formula; symmetry; system; functional; relative change in the (0001) interplanar spacing [%]
ordered CdIn0.5Ga1.5O4; R-3m, rhombohedral; +1.2% biaxial strain in the (0001) plane; PBEsol; -0.893
WC; P6_3mc, hexagonal; +1% biaxial strain in the (0001) plane; r2SCAN; -1.261
Sc2GaAlO6; P-6m2; -2% biaxial strain in the (0001) plane; LDA; 1.940
ZrTe2; P-3m1, trigonal; +1.5% biaxial strain in the (0001) plane; PBE+D3(BJ); -0.652